Simulation summary

Mo(110) with O occupying threefold hollows at half-monolayer coverage, (2×1), band of the antisymmetric deformation of CH3 bonded to Si (mixed with the antisymmetric deformation of CH3 bonded to N; umbrella of CH3 bonded to N; 7 modes per cell) at the reacting site after the step SiMe3(NMe2) → SiMe3* + NMe2*, 1.1 nm² surface cell
functional: r2SCAN+rVV10
remark: the product may have lower forms
relative contribution of the named vibration to the band: 79 %

3C-SiC, tungsten at the silicon position, 3C polytype, charge +1, spin 1/2, about D2d symmetry, nucleus: Si with 4 C at 1.87 to 1.90 Å, 3.13 Å from the atom with the most spin, mean of 8 alike
functional: DD-PBE0 on HSE06 geometries
spin density integrated over the atom's Voronoi cell: 0.018 electrons

MgF2(110), reaction Mg(CF3COO)* + F* → Mg vacancy + MgF(CF3COO)(g) at a top Mg atom (originally bonded to 5 F), 1.58 nm² cell
functional: r2SCAN+rVV10
remark: not checked against measurements
energy to desorb the etch product: 6.21 eV

α-cristobalite SiO$_{2}$(101) surface with 4.9 single silanol groups per nm², band of the rock of CH3 bonded to C (mixed with the C-C stretch of CH3 bonded to C; the 3rd highest in wavenumber of 3 such; 2 modes per cell) at the reacting site after the step O-SiMe3* + AlMe2(OiPr) → O-AlMe(OiPr)* + SiMe4 (earlier: SiMe3(NMe2) binds at O-H and loses NMe2 as HNMe2), 1.6 nm² surface cell
functional: r2SCAN+rVV10
remark: not checked against measurements; the product may have lower forms
absolute IR intensity A per cell (E-field perpendicular to the surface): 0.2 km/mol

amorphous 2:1:3 indium-gallium-zinc oxide, O atom (bonded to 1 Ga and 3 Zn; 3.39 Å from the defect) at an O vacancy (charge +2; the missing O was bonded to 2 In and 1 Zn; nearest metals In at 2.3 Å, In at 2.5 Å, Zn at 2.8 Å, Ga at 2.9 Å and Ga at 3.0 Å)
functional: LAK on r2SCAN geometries
remark: such values missed their lab check; a learned potential made the glass
¹⁷O C_Q: -2.96 MHz

a-InZnO (In:Zn = 1:3), O atom (bonded to 2 In and 2 Zn; 3.48 Å from the defect) at an O vacancy (charge +2; the missing O was bonded to 2 In and 2 Zn; nearest metals In at 2.4 Å, In at 2.5 Å, Zn at 2.5 Å, Zn at 2.9 Å and Zn at 2.9 Å)
functional: LAK on r2SCAN geometries
remark: such values missed their lab check; a learned potential made the glass
¹⁷O C_Q: 4.66 MHz

a-InGaO (In:Ga = 1:5), Ga atom (bonded to 4 O; 3.86 Å from the defect) at an O vacancy with one H 3.2 Å away (charge -1; as H on metal; the missing O was bonded to 3 Ga; the metals nearest to the vacant site are Ga at 1.6 Å, In at 1.8 Å, Ga at 2.1 Å, Ga at 3.1 Å and Ga at 3.4 Å)
functional: r²SCAN
remark: not checked against measurements; a learned potential made the glass; metals trap two of the electrons, and in HSE06 such forms are almost never as stable as charge +1; without the cell's charged background, about 0.2 eV higher per unit of positive charge; with the core hole its sign may differ
initial-state contribution to the Ga 1s binding energy shift from the average over Ga atoms in the defect-free film: 0.35 eV
initial-state Ga 1s core-level binding energy shift relative to the same atom in the defect-free structure: 0.10 eV

[Cd(SO$_{4}$)$_{2}$(H$_{2}$O)$_{4}$]²⁻(aq), octahedral, singlet, ligand bound by 2 sulfuryl O; ligand, in any protonation state: sulfate
functional: B3LYP-D4/C-PCM with 12 explicit outer waters
average Cd–O bond length to the ligand's sulfuryl O atoms: 2.300 Å
mean bond length ⟨Cd–O$_{w}$⟩: 2.367 Å
number of H-bonds donated by the solute to the outer waters: 4
number of solute–outer water hydrogen bonds with the solute as acceptor: 9

H_i in a-In-Hf-Zn-O (In:Hf:Zn = 3:1:2)
functional: HSE06 + transition-state theory with r2SCAN prefactors
remark: a learned potential made the glass; the activation energy is too high, to judge by measurements on In-Ga-Zn oxides
inter-sample standard deviation of the diffusivity activation energy, charge state +1, between 100 and 400 °C: 0.20 eV

LaF$_{3}$(0001), reaction La(SCH3)2* + F* + CH3SH(g) → La(SCH3)3* + HF(g) at a top La atom (originally bonded to 9 F), 1.33 nm² supercell
functional: RPBE//r2SCAN+rVV10
remark: not checked against measurements
ligand-uptake reaction energy: 1.25 eV

gaseous GaMe2(hmds), name: (bis(trimethylsilyl)amido)dimethylgallium
functional: ωB97M-V//ωB97X-D3(BJ)
first vertical ionization energy: 8.31 eV

IrSi (Pnma), He migration by the interstitial mechanism, on the way He takes a site of Si and pushes that atom out, in the slowest direction, along [001]
functional: r2SCAN + harmonic transition-state theory
remark: not checked against measurements; the barrier within one plane is at rougher settings; one hop wasn't confirmed by a DFT saddle, so a barrier may be higher; most of the impurity would be trapped at vacancies, so a measured diffusivity would be lower
log10 diffusivity (m²/s, T = 100 °C): -26.1
log10 diffusivity (m²/s, T = 400 °C): -16.8
log10 diffusivity (m²/s, T = 800 °C): -12.4
activation energy for diffusion from the Arrhenius slope at 400 °C: 1.55 eV
common logarithm of the diffusion frequency factor D₀ in m²/s at 400 °C: -5.2